First-principles data

Task: estimate the LAK on r2SCAN geometries result for an O atom (bonded to 3 In and 1 Ga; 3.29 Å from the defect) at an O vacancy (charge +2; the missing O was bonded to 1 In, 1 Ga and 1 Zn; nearest metals Zn at 2.3 Å, In at 3.3 Å, Ga at 3.3 Å and In at 3.6 Å) in a-InGaZnO₄ at a low density of 4.75 g/cm³ (remark: such values missed their lab check; a learned potential made the glass).
Answer: quadrupole coupling C_Q of ¹⁷O -3.77 MHz